- Hg2ZnSe3 (Cc), interstitial beryllium atom: the study of a defect (r2SCAN+rVV10, against HSE06's band edges) defect formation enthalpy at mid-gap EF under the growth conditions most favourable to the defect 0.77 eV, interstitial E_f at EF = Eg/2 (elemental chemical potential) -0.61 eV
- Hf3GeO8 (I-42m): derived from a search for surface states (r2SCAN) surface band gap as a percentage of the bulk gap at the semi-local level 85 %
- Ca2Cu2HfS5 (C2/m): DFT-HSE06 calculated E_gap 0.97 eV
- Ca7PbTi8O24 (100) surface (I-4m2): DFT-r2SCAN surface energy γ 1.15 J m⁻²